Simulation summary

[DFT (r2SCAN)] MgSn2F6 (space group P21/c), (010) slab, F termination above F and SnF: displacement of surface fluorine atoms away from the middle of the slab = -0.25 Å
[DFT (r2SCAN)] Cu2MoO4 (space group Fddd), (110) surface, ending in O over Cu2MoO2: displacement of surface oxygen atoms away from the middle of the slab = -0.22 Å